Computed values

At the DFT-r2SCAN level, diamond (Fd-3m) with Ge on 3.12% of the C sites (5.5×10²¹ cm⁻³) (periodic array of neutral dopants, at the undoped r2SCAN lattice, site symmetry -43m) (remark: not checked against measurements) shows a mean NN distance dNN of Ge of 1.766 angstrom, a magnitude of the Ge off-centring from the lattice site of 0.00 angstrom and an average nearest-neighbor distance of the replaced atom in the undoped crystal of 1.541 angstrom.